Simulation summary

Ac$_{2}$RhBr (R-3m) was studied in r2SCAN+rVV10, where its absorption of a small sphere in water (400 to 700 nm) equals 17 μm²/μm³ and its absorption of a small sphere in water (700 to 1350 nm) equals 8.6 μm²/μm³. Within r2SCAN, ordered Ba$_{0.5}$Sr$_{0.5}$In (P4/mmm) is found to have an absorption of a small sphere in water (400 to 700 nm) of 29 μm²/μm³ and an absorption of a small sphere in water (700 to 1350 nm) of 7.5 μm²/μm³. Within r2SCAN, Zr$_{2}$Au$_{2}$In (P4/mbm) is found to have an absorption of a small sphere in water (400 to 700 nm) of 14 μm²/μm³ and an absorption of a small sphere in water (700 to 1350 nm) of 4.5 μm²/μm³. Within r2SCAN, TaNb$_{12}$Al$_{3}$ (Pmmm) is found to have an absorption of a small sphere in water (400 to 700 nm) of 12 μm²/μm³ and an absorption of a small sphere in water (700 to 1350 nm) of 3.5 μm²/μm³. Within r2SCAN, Nb$_{2}$O$_{3}$F$_{3}$ (R-3m) is found to have an absorption of a small sphere in water (400 to 700 nm) of 3.3 μm²/μm³ and an absorption of a small sphere in water (700 to 1350 nm) of 43 μm²/μm³. La$_{2}$MgPt$_{3}$Zn$_{4}$ (P-4m2) was studied in r2SCAN, where its absorption of a small sphere in water (400 to 700 nm) equals 23 μm²/μm³ and its absorption of a small sphere in water (700 to 1350 nm) equals 4.5 μm²/μm³. Within r2SCAN, YScAgAu (P4mm) is found to have an absorption of a small sphere in water (400 to 700 nm) of 29 μm²/μm³ and an absorption of a small sphere in water (700 to 1350 nm) of 8.2 μm²/μm³. Within r2SCAN, Ba$_{2}$AuZn$_{3}$In$_{4}$ (P-4m2) is found to have an absorption of a small sphere in water (400 to 700 nm) of 19 μm²/μm³ and an absorption of a small sphere in water (700 to 1350 nm) of 5.8 μm²/μm³. Within r2SCAN, CuAl (Pm-3m) is found to have an absorption of a small sphere in water (400 to 700 nm) of 7.3 μm²/μm³ and an absorption of a small sphere in water (700 to 1350 nm) of 2.5 μm²/μm³. Within r2SCAN, NiGaSn (F-43m) is found to have an absorption of a small sphere in water (400 to 700 nm) of 12 μm²/μm³ and an absorption of a small sphere in water (700 to 1350 nm) of 7.9 μm²/μm³. ordered YMg$_{0.5}$Zn$_{3.5}$ (P-4m2) was studied in r2SCAN, where its absorption of a small sphere in water (400 to 700 nm) equals 23 μm²/μm³ and its absorption of a small sphere in water (700 to 1350 nm) equals 4.6 μm²/μm³. CaAu4Al (Cmcm) was studied in r2SCAN, where its absorption of a small sphere in water (400 to 700 nm) equals 23 μm²/μm³ and its absorption of a small sphere in water (700 to 1350 nm) equals 2.5 μm²/μm³. Within r2SCAN, LaPd2BiAs (P4/nmm) is found to have an absorption of a small sphere in water (400 to 700 nm) of 18 μm²/μm³ and an absorption of a small sphere in water (700 to 1350 nm) of 7.7 μm²/μm³. Y$_{2}$CuGe$_{4}$ (Amm2) was studied in r2SCAN, where its absorption of a small sphere in water (400 to 700 nm) equals 14 μm²/μm³ and its absorption of a small sphere in water (700 to 1350 nm) equals 4.6 μm²/μm³. Within r2SCAN, CaPd$_{2}$Ge (Pnma) is found to have an absorption of a small sphere in water (400 to 700 nm) of 19 μm²/μm³ and an absorption of a small sphere in water (700 to 1350 nm) of 7.6 μm²/μm³. BaZnAl$_{2}$ (R3m) was studied in r2SCAN, where its absorption of a small sphere in water (400 to 700 nm) equals 13 μm²/μm³ and its absorption of a small sphere in water (700 to 1350 nm) equals 7.2 μm²/μm³.